Calculated properties

compound, space group, case, theory, result
Ti3Ru6AlSi2, Immm, (132) slab, DFT-r2SCAN, surface energy σ 2.63 J/m2
Dy15AsO24, R3, -, DFT-r2SCAN, volumetric mass density 8.09 g/cc; ΔE vs. competing phases 44 meV atom⁻¹
KSr2VO5, I4/mcm, -, DFT-PBEsol, bulk modulus B 65 GPa
Pr4N2F, R-3m, -, DFT-PBEsol, mean atomic volume 20.3 Å3/atom